{"compound": "NiBi4", "space_group": "P4/nbm", "system": "(100) surface, 13.0 Å film", "method": "PBEsol", "mean NN distance [angstrom]": 2.698, "film thickness t from the outermost nuclear positions [angstrom]": 11.89, "closest atom–atom distance [angstrom]": 2.610}
{"compound": "kesterite-type Cu2ZnGeTe4", "system": "substitutional Nb on the Cu site (Nb_Cu) (site 2 of 2), on 1 of 8 sublattice sites", "method": "r2SCAN", "energy of substitution [eV]": 1.4}
{"compound": "TaW3S4Se4", "space_group": "Cm, No. 8", "method": "HSE06+D3(BJ)", "E_form [eV per atom]": -0.9}
{"compound": "MnPt2Se6", "space_group": "C2/m, No. 12", "system": "free-standing 2D crystal, 1 monolayer", "method": "LDA", "E_vac − E_CBM [eV]": 5.1}
{"compound": "Sc6Ga2N", "space_group": "Fm-3m, No. 225", "system": "(111) surface, 10.0 Å thin film", "method": "HSE06", "remark": "doubtful: it includes the strain energy of another functional's geometry", "surface energy per unit area [J/m^2]": 1.3}
{"compound": "SrAuBi", "space_group": "P63/mmc", "method": "r2SCAN", "calculated E_LUMO − E_HOMO [eV]": 0.000}
{"compound": "TaWS3Te", "space_group": "P1", "system": "neutral W-on-Ta antisite (6-fold site), 24-atom cell", "method": "MVS", "D(E) averaged from about 0.4 eV below to about 0.4 eV above EF [states/eV per atom]": 0.339}
{"compound": "La3Pd2Ge4", "space_group": "C2/m, No. 12", "method": "PET-MAD-S 1.6 (machine-learned potential)", "E_form [eV per atom]": -1.0}
{"compound": "MnIr4", "space_group": "I4/m, No. 87", "method": "r2SCAN", "remark": "not the ground state", "magnetic moment [μ_B/atom]": 0.7}
{"compound": "MgLa2VO6", "space_group": "R-3, No. 148", "system": "neutral vanadium on the La site, 30-site supercell", "method": "r2SCAN", "net spin magnetic moment per cell [μ_B]": 5, "maximum spin magnetic moment on a single atom [μ_B]": 1.764}
{"compound": "ordered ZnSe0.5Te0.5", "space_group": "I-42d, No. 122", "system": "(110) surface, 10.4 Å thin film", "method": "r2SCAN+rVV10", "valence band maximum below the vacuum level [eV]": 5.7}
{"compound": "GaAl2P2As", "space_group": "I-4m2", "system": "Pb substituting for Al, 10% Pb", "method": "MGGAC", "net spin magnetic moment per cell [μ_B]": 0.993, "maximum spin magnetic moment on a single atom [μ_B]": 0.129}
{"compound": "Ba2GaSn6", "space_group": "Fm-3m", "method": "SCAN+rVV10", "D(E) averaged from about 0.4 eV below to about 0.4 eV above EF [states/eV per atom]": 0.478}
{"compound": "La9In3N2", "space_group": "P-3m1, No. 164", "system": "neutral interstitial C (C_i), 28-site supercell", "method": "r2SCAN", "maximum displacement of a host atom from its unrelaxed position [angstrom]": 0.145}
{"compound": "Zr3Cu4Al2", "space_group": "C2/m, No. 12", "method": "HSE06", "D(E) averaged from about 0.2 eV below to about 0.2 eV above EF [states/eV per atom]": 0.493}
{"compound": "RuIr8", "system": "thin (110)-oriented layer, parent-cubic {100} orientation, with a thickness of about 12 Å", "method": "r2SCAN", "D(E) averaged from about 0.2 eV below to about 0.2 eV above EF [states/eV per atom]": 0.943}
{"compound": "In6AsSb5", "space_group": "P4mm", "system": "Sn substituting for In (next to 2 In and 8 Sb), 1 in 12", "method": "HSE06", "remark": "doubtful", "energy of substitution [eV]": 0.6}
{"compound": "MgHgS2", "space_group": "Pmc21", "system": "(110) surface, 10.6 Å film", "method": "r2SCAN+rVV10", "remark": "doubtful: it includes the strain energy of another functional's geometry", "surface energy per unit area [J/m^2]": 0.5}
{"compound": "Ti4Co7Ge6", "space_group": "Im-3m", "system": "Sb substituting for Ge, 16.7% Sb", "method": "WC", "D(E) averaged from about 0.4 eV below to about 0.4 eV above EF [states/eV per atom]": 0.882}
{"compound": "BiSb3Si6S18", "space_group": "P3, No. 143", "method": "PET-MAD-S 1.6 (machine-learned potential)", "E_form [eV per atom]": -0.5}
{"compound": "RhPtCu2", "space_group": "R3m, No. 160", "method": "PBEsol", "D(E) averaged from about 0.2 eV below to about 0.2 eV above EF [states/eV per atom]": 1.142, "average band velocity magnitude at EF [10⁵ m/s]": 2.844, "Voigt–Reuss–Hill shear modulus [GPa]": 85.38, "VRH Young's modulus [GPa]": 227.5, "single-crystal elastic constant C11 [GPa]": 392.5, "single-crystal elastic constant C12 [GPa]": 175.3}
{"compound": "NbPtB", "space_group": "Cmcm", "system": "C substituting for B, 1 in 10", "method": "r2SCAN", "lattice parameter along the a axis [angstrom]": 3.486, "unit cell dimension b [angstrom]": 14.02, "unit-cell parameter c [angstrom]": 3.100, "average distance from the dopant site to its 2 nearest neighbors [angstrom]": 1.665, "ΔV/V (per-atom volumes) [%]": -0.371}
{"compound": "Ga3 Ru1 Tb1", "space_group": "#221", "system": "neutral antisite terbium on the ruthenium sublattice, 30-atom cell, μ_i = μ_i(pure element)", "method": "PBEsol", "formation energy E_f [eV]": 2.8}
{"compound": "WNiSi", "space_group": "Pnma, No. 62", "system": "(001) surface, 6.9 Å thin film", "method": "HISS", "calculated electronic band gap [eV]": 0.0}